Computed values

the transition state of the gas-phase protolysis Pt(CH3)3Cp + CH3C(O)OH → Pt(CH3C(O)O)(CH3)2Cp + CH4, singlet path by ωB97X-D3(BJ) → forming H–C bond length 1.42 angstrom, Mayer bond index for the forming H-C bond 0.44
surface reaction WOCl4(a) → WOCl3(a) + Cl(a) on the Si termination of tetragonal WSi2(112) in the presence of 6.4 preadsorbed Cl atoms per nm², supercell area of 1.24 nm² by harmonic transition-state theory on RPBE//rev-vdW-DF2 (remark: the layer has a lower arrangement that the search missed; the surface itself rearranges; may include a further rebuilding of the surface; any barrier to entering the layer is left out; only an estimate, as no saddle converged; may be too fast, as any rise to the separated fragments isn't counted) → base-10 logarithm of the reaction probability per incident gas molecule at 300 °C, if not blocked by the layer -18.0
Pd1 Si1 (Pnma), isolated 1.68 nm thick (100) slab, [001] transport at 300 K, 24 atomic layers, two Si-terminated surfaces with an as-cut outer Si–Pd interlayer distance of 0.97 Å by RPBE on rescaled r²SCAN geometries (remark: not checked against measurements) → width-normalized ballistic conductance 6.94 G₀/nm, Sharvin conductance per unit area 0.317 ×10¹⁵ S/m², conductance per unit cross section relative to bulk in the ballistic limit 0.717, conductivity ratio σ/σ_bulk assuming equal, constant relaxation times 0.425
α-cristobalite SiO2(101) with 4.9 single silanols per nm², reaction O-Mn(iPr-amd)* + H2S → O-Mn(SH)* + HiPr-amd (co-reactant's ligand exchange; following O-H* + Mn(iPr-amd)2 → O-Mn(iPr-amd)* + HiPr-amd; the grafted Mn is bonded to one O and one OH of the surface; iPr-amd = N,N'-diisopropylacetamidinato), 1.63 nm² cell by transition-state theory on r²SCAN+rVV10 (remark: this method missed its lab check on barriers; a barrierless path may exist; a lower path may exist; the products lie above the transition state) → log10 k (s⁻¹) for barrier crossing from the adsorbed state, 400 °C 11.2
AlH3(N(CH3)3)* → AlH3* + N(CH3)3* on Ru(0001) precovered with 11.8 F per nm², supercell area of 1.02 nm² by harmonic transition-state theory on RPBE//rev-vdW-DF2 (remark: any barrier to entering the layer is left out; only an estimate, as no saddle converged; may be too fast, as any rise to the separated fragments isn't counted) → base-10 logarithm of the reaction probability per incident gas molecule at 300 °C, if not blocked by the layer 0.0
one Ne atom on free-standing pristine monolayer InSe by rev-vdW-DF2 on r²SCAN+rVV10 geometries (remark: r2SCAN+rVV10 missed its lab check on the few such cases measured) → adsorption energy E_ads in the physisorbed state (negative when bound) -0.025 eV, energy at the in-pore minimum relative to the free gas 0.94 eV
oxygen interstitial near the heterointerface of an amorphous ZrO2 film on amorphous SiO2, d = 0.4 Å into a-ZrO2 (interface 1), coordination 1 O + 1 Zr for charge +2 and 1 Si + 1 Zr for charge -2 by DFT-HSE06 (remark: one site in one model; a metastable level; includes a wider rearrangement of the stack; not converged with the cell's size; this method missed its lab check; includes rebonding) → energy of the vertical -1 → -2 charge transition level measured from the valence band edge of amorphous ZrO2 2.92 eV, structural relaxation energy after vertical charging, q = -1 to q = -2 1.80 eV, ΔQ between the relaxed geometries of charge states -1 and -2 9.7 amu^½ Å
a bilayer of SnSSe (Se-Sn-S from the bottom) on SnSe2 sliding from AbC AcB to AbC BaC stacking, sites lettered from the bottom, anions in capitals, strained to a common lattice by DFT (LDA) (remark: not checked against measurements; the LDA lacks long-range dispersion) → interlayer binding energy density in AbC AcB stacking 13.65 meV Å⁻²
N_Si near the HfO2/Si(001) interface, interface 1 (HfO2 on the upper Si(001) face), 1.8 Å into the Si by DFT-HSE06 (remark: one site in one model; one charge is only metastable; includes a wider rearrangement of the stack; its rebonding leaves an atom further out short of a bond; this method missed its lab check) → trap energy ET − EV for the -1/-2 transition, referenced to the Si valence band 2.77 eV
lone Hf ad-atom on Nb(110) by r²SCAN+rVV10 (remark: this method missed its lab check on metal adatoms) → E_ads (vs. isolated atom, negative = bound) -5.622 eV
amorphous InGaZnO4, H atom (neighbours Zn at 1.64 Å (which has 3 O), In at 2.08 Å (6 O); nearest O at 2.41 and 2.65 Å) at an O vacancy with one H 4.2 Å away (charge -1; as H on metal; the missing O was bonded to 2 In, 1 Ga and 1 Zn; the metals nearest to the vacant site are In at 1.6 Å, In at 2.0 Å, Zn at 2.2 Å, Ga at 3.3 Å and Ga at 3.4 Å) by HSE06 on r²SCAN geometries (remark: such values missed their lab check, which had only other elements; a learned potential made the glass; metals trap two of the electrons, and in HSE06 such forms are almost never as stable as charge +1) → C_Q(²H) 0.073 MHz, electric-field-gradient (EFG) asymmetry η 0.06
interstitial O near the Al2O3–In0.5Ga0.5As(001) interface (As-terminated In0.5Ga0.5As), 8.6 Å into the In0.5Ga0.5As from interface 1, the upper As-terminated (001) face of In0.5Ga0.5As against Al2O3, bonded to 1 As + 1 Ga at charge 0, bonded to 2 Ga + 2 In at charge -2 by DFT-HSE06 (remark: one site in one model; its depth differs with its charge) → net spin moment, q = -2 0.00 μB, nearest-neighbour distance of the O atom (O–Ga), q = -2 1.944 angstrom, IAO charge of the O atom, charge state -2 -0.83 e